Computed values

With r²SCAN, we obtain for Ba<sub>2</sub>GeTe<sub>4</sub> in #11 a ΔE<sub>f</sub> of -1.24 eV atom⁻¹. Calculations on Mn<sub>3</sub>FePt<sub>4</sub>Ni<sub>5</sub> in #8 with PBEsol (remark: not the ground state) yield a ΔE<sub>f</sub> of -0.13 eV atom⁻¹. Calculations on Ag<sub>6</sub>GeSO<sub>8</sub> in #141 with AM05 (remark: doubtful: it includes the strain energy of another functional's geometry) yield a ΔE<sub>f</sub> of -0.73 eV atom⁻¹. With r²SCAN+SOC, we obtain for MgTi<sub>2</sub>Ir<sub>2</sub> in #127 (remark: doubtful: it includes the strain energy of another functional's geometry) a ΔE<sub>f</sub> of -0.74 eV atom⁻¹.